formula	system	functional	remark	result
a-SiO₂ with a free-OH surface coverage of 1.4 groups/nm²	etch step (*O)2SiF2 + HF(g) + HF(g) → (*O)SiF3 + *OH + HF(g) (HF breaking the Si-O back bond, with a second HF as the proton's relay; once the site has reacted with 1 HF), at the Si that starts bonded to F at 1.58, F at 1.58, O at 1.59 and O at 1.60 Å, whose 1.60 Å bond breaks, 1.45 nm² cell	HSE06-D3(BJ)//r2SCAN+rVV10 with a ωB97M-V cluster correction	r2SCAN+rVV10 missed its lab check on barriers; one patch of a glass that a learned potential made; one site of one small amorphous model; the surface is metastable, as it has a lower form	barrier height relative to the separated reactants -0.08 eV; reverse activation energy relative to the adsorbed products 0.74 eV
N on O's site in amorphous InGaZnO4 (cooled at 3 K/ps)	charge -1, as a nitride ion, with N bonded to Ga at 1.82 Å, Zn at 1.87 Å, In at 2.02 Å	r²SCAN	a learned potential made the glass; in a larger cell the conduction band may take its electrons	ω_max of the defect (harmonic, host fixed) 751 cm^-1; Bader charge of that N -1.51 e
CH₃CHCHC* dissociation to CH₃CCHC* + H* at the (111) surface of rhodium	-	harmonic transition-state theory on optB88-vdW//rev-vdW-DF2	the same calculation in rev-vdW-DF2 missed its lab check on barriers	log10 of the forward rate coefficient in s⁻¹ at 200 °C 7.4; log10 of the forward rate coefficient in s⁻¹ at 300 °C 8.5; log10 of the forward rate coefficient in s⁻¹ at 400 °C 9.2; log10 of the reverse reaction rate per site in s⁻¹ at unit coverages and 300 °C 8.0